Within transition-state theory on optB88-vdW//r2SCAN+rVV10, the reaction [C6H6N]* + Ru(tmm)(CO)3 → [C6H6N]Ru(tmm)(CO)2* + CO (Ru(tmm)(CO)3 = tricarbonyl(trimethylenemethane)ruthenium) at a full inhibitor layer of aniline (bound by aniline + OH* → C6H6N* + H2O; 4.5 per nm²), less one molecule per cell, on amorphous Al2O3 with 7.2 OH per nm² (1.11 nm² cell, gas at 10 Pa) (remark: not checked against measurements; an unconfirmed saddle; one patch of a glass that a learned potential made; the slab has a lower form; with estimated vibrations) is found to have a k_B T² d ln k/dT for the reaction from the adsorbed state at 250 °C of 1.56 eV, a base-10 logarithm of the unimolecular rate constant from the adsorbed state in s⁻¹ at 250 °C of -3.1, a base-10 logarithm of the reverse rate coefficient in s⁻¹ at 250 °C of 10.3 and a log10 of the reaction probability at 250 °C of -15.2.